DFT results

When a Si atom (bonded to 4 O at 1.62 to 1.64 Å; 1.8 Å into the amorphous SiO2 from the Si0.75Ge0.25/SiO2 interface at the channel's upper face) in a stack of HfO2/SiO2 on strained Si0.75Ge0.25(001) lattice-matched in plane to Si is calculated with HSE06 ΔSCF (remark: atoms' shifts narrowly missed their lab check; one small model of the interface; the alloy is an ordered stand-in; the frozen core made Si's shifts 12% too large in test molecules; includes this model's interface dipole), the core-level shift (CLS) of Si 2p from its mean binding energy at interior sites of the Si0.75Ge0.25 is 3.70 eV.